Calculated properties

Task: estimate the DD-PBE0 result for tetragonal Ge₂Sn₃ZnO₆ (space group P4mm).
Answer: calculated smallest valence-to-conduction band gap at the same k-point 1.786 eV

Task: estimate the DFT-r2SCAN result for cubic Hf₄Ta₄MnFe₇ (space group P4̄3m).
Answer: DOS within ~0.4 eV of EF 0.559 states/eV per atom, electron spin polarization in an energy window around EF 45.55 % and highest spin moment of any atom 1.251 Bohr magnetons

Task: estimate the DFT-PBEsol result for monoclinic Au₃Sc₃S₃Te₂Se (space group Cm).
Answer: average of the 4 shortest interatomic distances from the Sc site 2.612 angstrom

Q: What does MS0 give for hexagonal Ir₂Te (space group P6₃/mmc) (in the unit cell of Pt₂Te)?
A: The DOS within ~0.2 eV of EF is 1.172 states/eV per atom.

Task: estimate the DFT-r2SCAN result for tetragonal PbSiP₂ (space group I4̄2d).
Answer: enthalpy of formation -0.07 eV atom⁻¹

Task: estimate the CHGNet 0.3.0 (machine-learned potential) result for trigonal CuMoF₆ (space group P3).
Answer: volume per atom 14.2 A^3/atom

Task: estimate the WC result for hexagonal LuLiO₂ (space group P6₃/mmc).
Answer: volume per atom 14.2 A^3/atom

Q: What does DFT-HSE06 give for tetragonal BaSrTi₂Sn₄O₁₂ (space group I4mm)?
A: The calculated smallest valence-to-conduction band gap at the same k-point is 3.148 eV.

Task: estimate the DFT-r2SCAN result for orthorhombic Ir₂Ta (space group Pnma).
Answer: volume per atom 15.3 A^3/atom

Q: What does PET-OMat-S (machine-learned potential) give for orthorhombic Mg₃Zn₂Se₂Te₃ (space group Imm2)?
A: The bulk elastic modulus is 41 GPa.

Q: What does SOGGA give for FeNiSe (space group P-3m1)?
A: The net spin moment is 0.94 Bohr magnetons per atom.

Q: What does r2SCAN+D3(BJ)-ATM give for monoclinic C₂ZnN₂Se₂ (space group P2₁/c)?
A: The volume per atom is 19.5 A^3/atom.

Task: estimate the DFT-PBEsol result for tetragonal Sc₄FeCo₃ (space group P4/mmm).
Answer: net spin moment 0.03 Bohr magnetons per atom

Task: estimate the DFT-PBEsol result for Cr2TaNbC4 (space group R-3m) (R-3m order with 20% unlike pairs).
Answer: DOS within ~0.4 eV of EF 0.578 states/eV per atom, electron spin polarization in an energy window around EF 26.42 %, highest spin moment of any atom 1.354 Bohr magnetons and relative energy vs. the R3̄m ordering with 40% heteroatomic pairs 6.116 meV/atom

Task: estimate the DFT-r2SCAN result for Sr2BaAsPO8 (space group R3m).
Answer: strong-absorption onset (α = 10 μm⁻¹) 6.343 eV, R at 589 nm 8.347 %, index of refraction at 589 nm 1.813, absorption index k at 589 nm 0.000, index of refraction at 193 nm 2.275 and absorption index k at 193 nm 0.173

Q: What does r2SCANh give for orthorhombic CaMgAg₄Si₂S₈ (space group Amm2)?
A: The calculated smallest valence-to-conduction band gap at the same k-point is 2.644 eV.